[rev-vdW-DF2] cyclo[CH(O)CHCHCHCH]* on Rh(211): nearest-neighbour O_ads–Rh_surf distance = 1.98 angstrom, nearest-neighbour C_ads–Rh_surf distance = 2.14 angstrom, adsorbate O–C bond length = 1.41 angstrom, longest intra-adsorbate C-C bond length = 1.54 angstrom